DFT results

rev-vdW-DF2 gives CH3NC(C)O(a) → CH3NCO(a) + C(a) on the ruthenium (10-11) surface (remark: this method missed its lab check) an activation energy (Ea) relative to the adsorbed reactant state of 0.61 eV.